Crystal; Case; Theory; Remark; Segregation energy from a substitutional site in bulk HfO2 (negative if bound) (most stable site) [eV]
Si substituting for Hf at the (110) twin boundary in monoclinic HfO2; charge 0, one solute atom per 1.15 nm²; r2SCAN; not checked against measurements; -1.21